Simulation summary

r²SCAN run on TaRhSi [Pnma] finished: elongation of the equilibrium crystal shape = 1.01, equilibrium crystal shape (ECS) flatness = 1, Wulff area fraction of the main facet family = 44 %, mean specific surface energy of the Wulff polyhedron = 2.56 J/m^2, E_f of a 5 nm nanoparticle = -0.593 eV atom⁻¹
r²SCAN run on Y4Co4Ga [C2/m] finished: elongation of the equilibrium crystal shape = 1.06, equilibrium crystal shape (ECS) flatness = 1.266, Wulff area fraction of the main facet family = 21 %, mean specific surface energy of the Wulff polyhedron = 1.26 J/m^2, E_f of a 5 nm nanoparticle = -0.019 eV atom⁻¹, Wadell sphericity of the Wulff polyhedron = 0.93